compound  symmetry  theory  shear elastic modulus [GPa]  Young's modulus [GPa]
rhombohedral AcBN₂  R-3c, rhombohedral  r2SCAN+rVV10  50  133
Th2Co2In  Cmmm  r²SCAN  35  95